First-principles data

AsSbSeTe2 (space group Cm, No. 8) | PET-MAD-S 1.6+D3(BJ) (machine-learned potential) | cell volume per atom: 29 A^3/atom
Sn2WZrSe4S4 (space group C2/m, No. 12), biaxially strained by -0.75% in the (100) plane | DFT (r2SCAN) | cell volume per atom: 25 A^3/atom
CoSr2Se3O9 (space group P-1, No. 2) | PBE+U | cell volume per atom: 16 A^3/atom
ordered AlAs0.5Sb0.5 (space group R3m, No. 160) | PET-OMat-S (machine-learned potential) | cell volume per atom: 27 A^3/atom
ordered TaSi1.5Ge1.5C (space group R3m, No. 160) | DFT-PBE | cell volume per atom: 16 A^3/atom
NbZrHfVO8 (space group I-4, No. 82), under an applied pressure of 3 GPa | DFT-PBEsol | cell volume per atom: 10 A^3/atom
TiWCP (space group R3m) | RPBE | cell volume per atom: 13 A^3/atom
Al2CoZr6 (space group P-62m, No. 189), [11-20] axis strained uniaxially by +4.5% | DFT-PBEsol | cell volume per atom: 20 A^3/atom